First-principles data

Crystal, Case, Method, Remark, Isotropic ¹⁷O hyperfine constant a_iso [MHz], Principal ¹⁷O HFCC (smallest in magnitude) [MHz], Intermediate-magnitude ¹⁷O A-tensor principal component [MHz], Principal ¹⁷O HFCC (largest in magnitude) [MHz]
amorphous InGaZnO4 of low density (5.24 g/cm³), "O atom (neighbours Ga at 1.81 Å (which has 3 O), Ga at 1.94 Å (5 O), In at 2.11 Å (5 O); 4.58 Å from the defect) at an O vacancy holding one H (charge 0; as H on metal; the missing O was bonded to 1 In and 2 Zn; nearest metals Zn at 1.9 Å, In at 2.4 Å, Zn at 2.9 Å, Ga at 3.1 Å and Ga at 3.4 Å)", HSE06 on r2SCAN geometries, not checked against measurements; a learned potential made the glass; the structure isn't a minimum in HSE06; this form is never the stable one in HSE06, -28.0, -16.9, -17.3, -49.6